Simulation summary

Compound; Case; Theory; Smallest-magnitude principal value of the ¹⁷O hyperfine tensor [MHz]; ¹⁷O HFC principal value A_ii (second largest in magnitude) [MHz]; ¹⁷O HFC principal value A_ii (greatest in magnitude) [MHz]; Core correction A_1c to the ¹⁷O Fermi-contact hyperfine coupling [MHz]
baddeleyite (zirconium(IV) oxide); point defect N_i, charge +2, spin 1/2, about C1 symmetry, nucleus: O with 1 N at 1.35 Å and 3 Zr at 2.24 to 2.46 Å, 1.35 Å from the atom with the most spin; hybrid DFT (HSE06); 8.29; 10.7; -70.8; 20.0